First-principles data

[DFT (PBEsol)] Si(110) covered with hydrogen except at the reacting site, band of the Si-H stretch of SiH bonded to three Si (4 modes per cell) beside the reacting site before the step GeCl4(g) → GeCl3* + Cl* (at two bonded surface atoms (bare Si and bare Si)), A_cell = 1.3 nm² (remark: not checked against measurements; rough, from few k-points): infrared intensity per cell, sum of the two in-plane polarizations = 280 km/mol
[rev-vdW-DF2] α-cristobalite SiO2(101) with 4.9 single silanols per nm², band of the Si-O stretch of OH bonded to Si (one mode per cell) at the reacting site before the step O-HfCl(OH)2* + H2O → O-Hf(OH)3* + HCl (earlier: HfCl4 binds at O-H and loses Cl as HCl, then H2O replaces the grafted group's Cl with OH, releasing HCl (twice)), 1.6 nm² cell (remark: not checked against measurements): out-of-plane IR intensity per cell = 49 km/mol